AlNi3 (Pm-3m), Cu3Au-type (L1_2), tensile loading in the [100] direction, zero transverse and shear stresses
functional: DFT (PBEsol)
remark: past the first instability in PBEsol
bond length d of the most stretched Ni–Ni pair at a tensile strain of 12.5%: 2.609 Å
bond length d of the most stretched Ni–Ni pair at a tensile strain of 15%: 2.637 Å
bond length d of the most stretched Ni–Ni pair at a tensile strain of 17.5%: 2.667 Å
bond length d of the most stretched Ni–Ni pair at a tensile strain of 20%: 2.698 Å
bond length d of the most stretched Ni–Ni pair at a tensile strain of 22.5%: 2.729 Å
bond length d of the most stretched Ni–Ni pair at a tensile strain of 25%: 2.761 Å